DFT results

formula	symmetry	case	functional	remark	result	measured
Zr2HfS2TeSe3	Cm	-	HSE06+D3(BJ)	-	calculated bandgap 0.6 eV	-
AuCuCs2Br6(100) surface	I4/mmm	15.1 Å thick film	r2SCAN+rVV10	-	E_vac − E_VBM 6.0 eV	-
Al4GaSb5	I-4m2	-	r2SCAN	-	calculated min. direct gap 1.195 eV	Al0.8Ga0.2Sb (alloy, F-43m): band gap 1.49 eV (300 K, cast ingot, p-type 8.6e17 to 2.8e18 cm-3, optical)
Ni3Pt(10-10) surface	R-3m	5.3 Å thick film	r2SCAN	-	mean nearest-neighbor separation 2.439 Å; slab thickness between the outermost nuclei 4.667 Å; minimum interatomic distance 2.379 Å	-
ZnAg7Au3	P3	Li_Au, substituted fraction x = 1/9	r2SCAN+D3(BJ)-ATM	doubtful: it includes the strain energy of another functional's geometry	substitution energy E_sub -0.5 eV	-
Fe2Ge(001) surface	I4/mmm	11.6 Å thick film	r2SCAN+rVV10	-	total magnetic moment per atom 1.8 μB/atom	-
Ga4PSb3	R3m	Sn_Sb (site 2 of 3), substituted fraction x = 1/12	PET-OMAD-S (machine-learned potential)	-	substitution energy E_sub 0.6 eV	-
Ti3V3Pb2O	P1	-	r2SCAN	-	cell volume per atom 16 Å3/atom	-